[MACE-MPA-0+D3(BJ) (machine-learned potential)] barium carbonate (BaCO₃) [No. 62], (001) face, 17.8 Å film: surface formation energy = 0.74 J m⁻²
[MACE-MPA-0 (machine-learned potential)] TaNbAs4 [Cm], (010) surface, 8.4 Å film: surface formation energy = 1.56 J m⁻²
[WC] wurtzite zinc sulfide [No. 186], (10-10) face, 13.1 Å film (remark: doubtful: it includes the strain energy of another functional's geometry): surface formation energy = 0.47 J m⁻²
[PET-OMat-S (machine-learned potential)] ditantalum silicide (Ta₂Si) [No. 140], (101) face, 7.9 Å film: surface formation energy = 2.52 J m⁻²
[PET-OMat-S (machine-learned potential)] NiAl₂ [No. 11], (010) face, 5.6 Å film: surface formation energy = 1.10 J m⁻²
[PBE] MgHg₂ [No. 139], (100) face, 7.8 Å film: surface formation energy = 0.43 J m⁻²
[PBEsol] marcasite lithium superoxide [No. 58], (001) face, 5.3 Å film (remark: doubtful: it includes the strain energy of another functional's geometry): surface formation energy = 0.26 J m⁻²
[r²SCAN+rVV10] Ti₅VN₆ [No. 12], (100) face, 18.8 Å film (remark: doubtful: it includes the strain energy of another functional's geometry): surface formation energy = 1.60 J m⁻²
[PBE] Li₂RhGa [No. 216], (110) face, 6.3 Å film (remark: doubtful: it includes the strain energy of another functional's geometry): surface formation energy = 1.00 J m⁻²
[PBEsol] FeCoNi [P3m1], (11-20) surface, 6.1 Å film: surface formation energy = 2.68 J m⁻²
[BLYP] beta-germanium nitride [No. 176], (0001) face, 6.2 Å film (remark: doubtful: it includes the strain energy of another functional's geometry): surface formation energy = 1.65 J m⁻²
[PBEsol] L11 CoPt [R-3m], (11-20) surface, 8.0 Å film: surface formation energy = 2.40 J m⁻²
[SevenNet-0 (machine-learned potential)] fluorite-type lead fluoride, (111) face, 3.5 Å film: surface formation energy = 0.32 J m⁻²
[PBEsol] ScTaC2 [R-3m], (11-20) surface, 6.3 Å film: surface formation energy = 3.30 J m⁻²
[PET-OMat-S (machine-learned potential)] CsMoFeP₂ [No. 119], (100) face, 5.9 Å film: surface formation energy = 0.96 J m⁻²
[r2SCAN] Ba₃P₄ [No. 43], (010) face, 9.2 Å film: surface formation energy = 0.52 J m⁻²